Calculated properties

Compound, Symmetry, Case, Theory, Remark, Result
Si, Fd-3m, "interstitial Ag at the extrinsic stacking fault on (111), charge +1, relative to its lowest site in the bulk", r2SCAN (VASP), not checked against measurements, "site energy (0.4 Å from the fault's middle, beside 4 Si) -0.037 eV; site energy (3.1 Å from the fault's middle, beside 6 Si) -0.225 eV; site energy (15.3 Å from the fault's middle, beside 4 Si) 0.001 eV"
cubic GaAs (gallium(III) arsenide), "F-43m, cubic", "substitutional C on the Ga site at the (111) intrinsic stacking fault, charge +1, relative to its site in the bulk on the polar fault's lower-energy side", HSE06 on r2SCAN geometries (VASP), not checked against measurements; uncertain by about 0.005 eV from the potential step across the fault, "site energy (0.4 Å from the fault's middle towards the cation face, in hexagonal stacking) 0.002 eV; site energy (2.9 Å from the fault's middle towards the anion face, in hexagonal stacking) 0.055 eV; site energy (3.7 Å from the fault's middle towards the cation face, in cubic stacking) -0.030 eV"